{"compound": "Fe₃Ge₂Si", "space_group": "P6/mmm, hexagonal", "method": "DFT-r2SCAN", "largest atomic moment [μB]": 2.16, "magnetisation [T]": 0.00, "size of the spin polarisation at Fermi level [%]": 0.00, "lead of parallel spins over the best other order [meV per magnetic atom]": -14}
{"compound": "Bi2IrVTe6", "space_group": "I4/mmm", "method": "r2SCAN+rVV10", "largest atomic moment [μB]": 2.00, "magnetisation [T]": 0.00, "size of the spin polarisation at Fermi level [%]": 0.00, "lead of parallel spins over the best other order [meV per magnetic atom]": -42}
{"compound": "Ni2GaAlS5", "space_group": "P63mc", "method": "DFT-r2SCAN", "largest atomic moment [μB]": 1.34, "magnetisation [T]": 0.00, "lead of parallel spins over the best other order [meV per magnetic atom]": -153}
{"compound": "RuTaO₅", "space_group": "P2/c, monoclinic", "method": "r2SCAN+rVV10", "largest atomic moment [μB]": 1.05, "magnetisation [T]": 0.00, "lead of parallel spins over the best other order [meV per magnetic atom]": -162}